{"compound": "Th4Ni2C5", "space_group": "No. 47", "system": "(111) slab, no spin", "method": "r²SCAN", "surface energy σ [J m-2]": 1.1}
{"compound": "Hf5ZnSb3", "space_group": "No. 193", "system": "(10-10) slab", "method": "r²SCAN", "surface energy σ [J m-2]": 1.2}
{"compound": "LaMg4Ag2", "space_group": "P42/mnm", "system": "(301) surface", "method": "r²SCAN", "surface energy σ [J m-2]": 1.0}
{"compound": "Fe2BiO", "space_group": "I41/amd", "system": "(114) surface", "method": "r²SCAN", "remark": "perhaps lowered by a distortion", "surface energy σ [J m-2]": 0.4}